r2SCAN with spin-orbit coupling predicts that trigonal KAu3Po2 [P-3m1, trigonal] has a r2SCAN+SOC band gap of 0.29 eV. r2SCAN with spin-orbit coupling gives cubic Tl2AgAlF6 [Fm-3m, cubic] a r2SCAN+SOC band gap of 3.30 eV. r2SCAN with spin-orbit coupling gives orthorhombic LaTeF [Pnma, orthorhombic] a r2SCAN+SOC band gap of 1.88 eV. r2SCAN with spin-orbit coupling predicts that Tl3AsS3 [R3m] has a r2SCAN+SOC band gap of 1.13 eV.